| formula | symmetry | system | theory | result |
|---|---|---|---|---|
| KSbO2 | Pbcm | gap: G0W0 | the Bethe-Salpeter equation (on r2SCAN's bands) | BSE-calculated electron–hole binding energy of the lowest-lying spin-singlet exciton 1.006 eV; energy separation from S_1 to the first bright excitonic state 0.000 meV; offset above S_1 of the lowest singlet exciton that is not optically dark 0.000 meV; total oscillator strength of the lowest bright exciton 1.62 per nm³; first bright exciton's oscillator strength in its most strongly absorbed polarisation 4.9 per nm³; singlet–triplet energy gap ΔE_ST 342.5 meV |
| GaAl(H2S)BrCl5·H2O | P1 | gap: G0W0 | the Bethe-Salpeter equation (on r2SCAN's bands) | BSE-calculated electron–hole binding energy of the lowest-lying spin-singlet exciton 1.769 eV; energy separation from S_1 to the first bright excitonic state 0.000 meV; offset above S_1 of the lowest singlet exciton that is not optically dark 0.000 meV; total oscillator strength of the lowest bright exciton 0.11 per nm³; first bright exciton's oscillator strength in its most strongly absorbed polarisation 0.3 per nm³; singlet–triplet energy gap ΔE_ST 361.9 meV |
| Cs3NaMo2O8 | P-3m1 | gap: G0W0 | the Bethe-Salpeter equation (on r2SCAN's bands) | BSE-calculated electron–hole binding energy of the lowest-lying spin-singlet exciton 2.939 eV; energy separation from S_1 to the first bright excitonic state 349 meV; offset above S_1 of the lowest singlet exciton that is not optically dark 74 meV; total oscillator strength of the lowest bright exciton 0.22 per nm³; first bright exciton's oscillator strength in its most strongly absorbed polarisation 0.3 per nm³; singlet–triplet energy gap ΔE_ST 440.6 meV |
| Sr2AlVO6 | Fm-3m | - | the Bethe-Salpeter equation (on r2SCAN's bands) | BSE-calculated electron–hole binding energy of the lowest-lying spin-singlet exciton 0.747 eV; offset above S_1 of the lowest singlet exciton that is not optically dark 693 meV; singlet–triplet energy gap ΔE_ST 199.3 meV |